First-principles data

bare Pt(111), ordered monolayer of the carboxylic acid C7H5F9O2 (R-COOH → RCOO* + ½ H2, R = 1H,1H,2H,2H-perfluorohexyl), 3.75 molecules per nm², 1 per cell by r2SCAN+rVV10 on rev-vdW-DF2 geometries (remark: not checked against measurements) -> energy of reaction per attached molecule starting from the unfunctionalised substrate and the gas (negative if downhill) -0.92 eV, work function Φ of the uncoated substrate 5.82 eV
bare tetragonal SrTiO3(001), TiO2-ended, ordered monolayer of the amine C12H27N (R-NH2 → RNH2*, R = dodecyl), Γ = 3.3 molecules nm⁻², 1/cell by BEEF-vdW on rev-vdW-DF2 geometries (remark: not checked against measurements) -> energy of reaction per attached molecule starting from the unfunctionalised substrate and the gas (negative if downhill) -1.70 eV